Compound; Case; Method; Remark; Result
amorphous In-Zn oxide (In:Zn = 1:3); "Zn atom (bonded to 4 O; 3.95 Å from the defect) at an O vacancy (charge +2; the missing O was bonded to 1 In and 3 Zn; nearest metals Zn at 2.2 Å, Zn at 2.2 Å, In at 2.6 Å, Zn at 2.6 Å and Zn at 3.5 Å)"; LAK on r2SCAN geometries; "such values missed their lab check; a learned potential made the glass; the sign means little, as η is near 1"; zinc-67 quadrupolar coupling C_Q 29.0 MHz
gallium zinc oxide (amorphous, 1 Ga per 1 Zn); "Zn atom (bonded to 4 O; 3.50 Å from the defect) at interstitial H (charge +1; as a hydroxyl; nearest metals Ga at 2.4 Å, Zn at 2.5 Å, Ga at 2.6 Å, Zn at 3.1 Å and Zn at 3.1 Å)"; DFT-r2SCAN; "such values missed their lab check; a learned potential made the glass; includes a lasting rearrangement of the glass; the sign means little, as η is near 1"; "zinc-67 quadrupolar coupling C_Q -19.2 MHz; quadrupolar asymmetry parameter ηQ 0.99"
indium zinc oxide (amorphous, 1 In per 1 Zn); "Zn atom (neighbours O at 1.82, 1.86 and 2.00 Å; nearest metal Zn at 2.81 Å; 2.62 Å from the defect) at an O vacancy (charge +2; the missing O was bonded to 1 In and 3 Zn; nearest metals In at 1.9 Å, Zn at 2.2 Å, Zn at 2.6 Å, Zn at 3.0 Å and Zn at 3.3 Å)"; HSE06 on r2SCAN geometries; "such values missed their lab check; a learned potential made the glass; includes a lasting rearrangement of the glass"; "zinc-67 quadrupolar coupling C_Q 54.6 MHz; quadrupolar asymmetry parameter ηQ 0.71"
indium zinc oxide (amorphous, 1 In per 5 Zn); Zn atom (bonded to 4 O at 1.91 to 2.05 Å) (the lower in coupling of 2 such), defect-free, quenched sample 4; LAK on r2SCAN geometries; "such values missed their lab check; a learned potential made the glass"; zinc-67 quadrupolar coupling C_Q 20.4 MHz
gallium zinc oxide (amorphous, 1 Ga per 5 Zn); "Zn atom (bonded to 4 O; 3.17 Å from the defect) at an O vacancy (charge +2; the missing O was bonded to 1 Ga and 2 Zn; nearest metals Ga at 1.8 Å, Zn at 2.1 Å, Zn at 2.5 Å, Zn at 3.2 Å and Zn at 3.6 Å)"; DFT-r2SCAN; "such values missed their lab check; a learned potential made the glass"; "zinc-67 quadrupolar coupling C_Q -23.1 MHz; quadrupolar asymmetry parameter ηQ 0.60"
gallium zinc oxide (amorphous, 1 Ga per 2 Zn); Zn atom (bonded to 4 O at 1.92 to 2.03 Å), defect-free, quenched sample 4; LAK on r2SCAN geometries; "such values missed their lab check; a learned potential made the glass; the sign means little, as η is near 1"; zinc-67 quadrupolar coupling C_Q 17.2 MHz
indium zinc oxide (amorphous, 2 In per 1 Zn); "Zn atom (bonded to 4 O; 3.16 Å from the defect) at interstitial H (charge -1; as H on metal; nearest metals In at 1.9 Å, In at 2.0 Å, Zn at 2.9 Å, In at 3.1 Å and In at 3.1 Å)"; HSE06 on r2SCAN geometries; "such values missed their lab check; a learned potential made the glass; usually not the lowest form at this charge"; zinc-67 quadrupolar coupling C_Q 28.1 MHz
indium zinc oxide (amorphous, 1 In per 2 Zn); "Zn atom (bonded to 4 O; 3.41 Å from the defect) at an O vacancy (charge 0; the missing O was bonded to 1 In and 3 Zn; nearest metals Zn at 1.5 Å, Zn at 1.7 Å, Zn at 1.8 Å, In at 2.8 Å and In at 2.9 Å)"; DFT-r2SCAN; "such values missed their lab check; a learned potential made the glass; the sign means little, as η is near 1"; "zinc-67 quadrupolar coupling C_Q -11.2 MHz; quadrupolar asymmetry parameter ηQ 0.93"
amorphous In-Ga-Zn-O (In:Ga:Zn = 2:1:2); "Zn atom (bonded to 4 O; 3.33 Å from the defect) at an O vacancy with one H 2.2 Å away (charge -1; as H on metal; the missing O was bonded to 2 In and 1 Zn; the metals nearest to the vacant site are Zn at 1.7 Å, In at 2.0 Å, In at 2.4 Å, Zn at 2.9 Å and Ga at 3.5 Å)"; DFT-r2SCAN; "such values missed their lab check; a learned potential made the glass; metals trap two of the electrons, and in HSE06 such forms are almost never as stable as charge +1"; "zinc-67 quadrupolar coupling C_Q -13.4 MHz; quadrupolar asymmetry parameter ηQ 0.31"
amorphous In-Ga-Zn-O (In:Ga:Zn = 5:1:6); Zn atom (bonded to 5 O at 1.98 to 2.16 Å), defect-free, quenched sample 7; r2SCAN with semicore states; "such values missed their lab check; a learned potential made the glass"; zinc-67 quadrupolar coupling C_Q 20.1 MHz
amorphous In-Ga-Zn-O (In:Ga:Zn = 2:3:1); "Zn atom (bonded to 5 O; 3.92 Å from the defect) at an O vacancy (charge +2; the missing O was bonded to 2 In and 2 Zn; nearest metals In at 1.8 Å, Zn at 2.0 Å, Zn at 2.3 Å, In at 3.0 Å and Ga at 3.3 Å)"; DFT-r2SCAN; "such values missed their lab check; a learned potential made the glass"; "zinc-67 quadrupolar coupling C_Q 20.5 MHz; quadrupolar asymmetry parameter ηQ 0.77"
amorphous Ga-Zn oxide (Ga:Zn = 5:1); "Zn atom (bonded to 5 O; to 6 O without the defect; 3.14 Å from the defect) at interstitial H (charge -1; as a hydroxyl; nearest metals Ga at 2.3 Å, Ga at 2.4 Å, Ga at 2.6 Å, Ga at 2.7 Å and Zn at 3.1 Å)"; LAK on r2SCAN geometries; "such values missed their lab check; a learned potential made the glass; metals trap two of the electrons"; zinc-67 quadrupolar coupling C_Q -13.5 MHz